[rev-vdW-DF2//r2SCAN+rVV10] clean p(2×2)-reconstructed Si(100) surface with buckled dimers, etch step CH3F(g) → CH3 (on 1 Si) + F (on 1 Si) (CH3F breaking its C-F bond), 1.18 nm² cell (remark: not checked against measurements): adsorption energy E_ads prior to reaction, with negative values for exothermic adsorption = -0.39 eV, energy of reaction, separated reactants to product = -3.47 eV